DFT results

formula  symmetry  system  theory  remark  formation energy per atom [eV/atom]
Ga4Se4TeS  Pmm2  2 + 2 superlattice  DFT (r2SCAN)  -  -0.66
CrCo2Ru  I-4m2  -  RPA@PBEsol  doubtful: it includes the strain energy of another functional's geometry  0.14
ordered RbSr0.5Ca0.5As0.5P0.5  Pmm2, No. 25  superlattice period 1 + 1  DFT (LDA)  doubtful: it includes the strain energy of another functional's geometry  -0.80
CrRh3Zn2  P4/mmm, No. 123  -  DFT (r2SCAN)  doubtful: it includes the strain energy of another functional's geometry  -0.33
Hf3GeN  Cmcm, No. 63  -  DFT (PBEsol)  -  -1.26
MnFeW2P4  P-6m2, No. 187  superlattice period 2 + 2  DFT (PBEsol)  -  -0.57
WAl5  P6_322, No. 182  -  mBEEF  -  -0.19
Cu3In  I4/mmm, No. 139  -  DFT (PBEsol)  -  0.02
Ta5Mn  Cmmm  -  MS-PBEl  doubtful: it includes the strain energy of another functional's geometry  -0.01
HfNbCS  P-6m2  -  mBEEF  -  -1.13
Ti2Cd  I4/mmm, No. 139  -  DFT (PBEsol)  -  -0.10
Rb4ZnCdPbSn  Cm  -  hybrid DFT (HSE06)  -  -0.18